First-principles data

1. Sc2InN3 (space group Immm), +6.75% shear, axes [100] and [010]: PBEsol frequency of the lowest Γ-point optical mode (negative values denote imaginary frequencies) 130.1 cm-1
2. Al3PAsSb (space group Imm2): PET-OMAD-S+D3(BJ) (machine-learned potential) frequency of the lowest Γ-point optical mode (negative values denote imaginary frequencies) 67.25 cm-1
3. w-boron nitride: revPBE+D3(BJ) frequency of the lowest Γ-point optical mode (negative values denote imaginary frequencies) 479.9 cm-1
4. HfAu2 (space group I4/mmm): r²SCAN frequency of the lowest Γ-point optical mode (negative values denote imaginary frequencies) 93.08 cm-1